DFT results

1. Zr2TiCN2 [P3m1], Sn incorporated on the Zr sublattice (next to 3 C and 3 N), 1 in 8: PBEsol+DMFT maximum long-time d-shell magnetic moment in the paramagnetic phase 0.095 μB, max. instantaneous d moment 1.451 μB
2. tetragonal iron hemiboride, Sb incorporated on the Fe sublattice, 1 in 16: PBEsol+DMFT maximum long-time d-shell magnetic moment in the paramagnetic phase 1.328 μB, max. instantaneous d moment 2.142 μB
3. vanadium(IV) telluride [R3m]: PBEsol+DMFT maximum long-time d-shell magnetic moment in the paramagnetic phase 0.781 μB, max. instantaneous d moment 2.013 μB, effective mass enhancement 1.781
4. TiTaZnC [R3m]: PBEsol+DMFT maximum long-time d-shell magnetic moment in the paramagnetic phase 0.137 μB, max. instantaneous d moment 1.584 μB, effective mass enhancement 1.075
5. FeCo2Ga [Fm-3m], Zn incorporated on the Fe sublattice, 1 in 8: PBEsol+DMFT maximum long-time d-shell magnetic moment in the paramagnetic phase 2.570 μB, max. instantaneous d moment 2.778 μB
6. rock-salt copper(II) oxide: PBEsol+DMFT maximum long-time d-shell magnetic moment in the paramagnetic phase 0.923 μB, max. instantaneous d moment 0.963 μB
7. zinc(II) sulfide [P3m1], Ti incorporated on the Zn sublattice (site 3 of 8), 1 in 24: PBEsol+DMFT maximum long-time d-shell magnetic moment in the paramagnetic phase 1.905 μB, max. instantaneous d moment 2.089 μB
8. MnNiSn(110) slab [F-43m], 6.1 Å film: PBEsol+DMFT maximum long-time d-shell magnetic moment in the paramagnetic phase 3.830 μB, max. instantaneous d moment 3.918 μB
9. TiAuAl [I4mm], (110) surface, 8.3 Å film: PBEsol+DMFT maximum long-time d-shell magnetic moment in the paramagnetic phase 0.594 μB, max. instantaneous d moment 1.734 μB, effective mass enhancement 1.396
10. Cr3CAs(110) slab [Cmcm], 5.6 Å film: PBEsol+DMFT (remark: not the ground state) maximum long-time d-shell magnetic moment in the paramagnetic phase 3.917 μB, max. instantaneous d moment 4.073 μB
11. TaNb4CN4(110) slab [I4mm], 4.4 Å film: PBEsol+DMFT maximum long-time d-shell magnetic moment in the paramagnetic phase 0.109 μB, max. instantaneous d moment 1.641 μB, effective mass enhancement 1.068
12. MnFe6CoB4 [Cmm2], neutral missing Fe atom (next to 4 B, 10 Fe and 1 Mn), 36-atom cell: PBEsol+DMFT maximum long-time d-shell magnetic moment in the paramagnetic phase 2.712 μB, max. instantaneous d moment 3.090 μB
13. Zr3TiVAg [I4/mmm]: PBEsol+DMFT maximum long-time d-shell magnetic moment in the paramagnetic phase 1.009 μB, max. instantaneous d moment 2.171 μB, effective mass enhancement 1.413
14. chalcopyrite silver aluminum disulfide [I-42d], Cu incorporated on the Al sublattice, 1 in 10: PBEsol+DMFT maximum long-time d-shell magnetic moment in the paramagnetic phase 0.011 μB, max. instantaneous d moment 0.228 μB
15. Sc3Pd2Ni [P4/mmm], neutral O in an interstitial position, 24-atom cell: PBEsol+DMFT maximum long-time d-shell magnetic moment in the paramagnetic phase 0.062 μB, max. instantaneous d moment 1.024 μB
16. calcium ruthenium trioxide [Pnma]: PBEsol+DMFT maximum long-time d-shell magnetic moment in the paramagnetic phase 1.317 μB, max. instantaneous d moment 1.905 μB, effective mass enhancement 2.871
17. cadmium indium oxide [I41/amd], Co incorporated on the Cd sublattice, 1 in 4: PBEsol+DMFT maximum long-time d-shell magnetic moment in the paramagnetic phase 2.904 μB, max. instantaneous d moment 2.922 μB
18. TiMnO4 [Cccm], neutral missing Mn atom, 36-atom cell: PBEsol+DMFT maximum long-time d-shell magnetic moment in the paramagnetic phase 2.878 μB, max. instantaneous d moment 3.108 μB
19. V3W3N4(110) slab [P4mm], 4.1 Å film: PBEsol+DMFT maximum long-time d-shell magnetic moment in the paramagnetic phase 0.209 μB, max. instantaneous d moment 1.761 μB, effective mass enhancement 1.206
20. Zr3Mn2Zn(110) slab [P4/mmm], 4.5 Å film: PBEsol+DMFT maximum long-time d-shell magnetic moment in the paramagnetic phase 1.392 μB, max. instantaneous d moment 2.401 μB, effective mass enhancement 1.994
21. Ti2AgAl3 [Amm2], neutral missing Ag atom, 36-atom cell: PBEsol+DMFT maximum long-time d-shell magnetic moment in the paramagnetic phase 0.428 μB, max. instantaneous d moment 1.721 μB
22. Hf2CoNi6, thin (001)-oriented layer, about 12 Å thick (on the ordered crystal's own axes): PBEsol+DMFT maximum long-time d-shell magnetic moment in the paramagnetic phase 0.425 μB, max. instantaneous d moment 1.468 μB, effective mass enhancement 1.569
23. AlB2-type NbB2 [P6/mmm], Mg substituting for Nb, 1 in 8: PBEsol+DMFT maximum long-time d-shell magnetic moment in the paramagnetic phase 0.089 μB, max. instantaneous d moment 1.679 μB
24. Sc2TiNbGe2 [P-4m2]: PBEsol+DMFT maximum long-time d-shell magnetic moment in the paramagnetic phase 0.149 μB, max. instantaneous d moment 1.743 μB, effective mass enhancement 1.063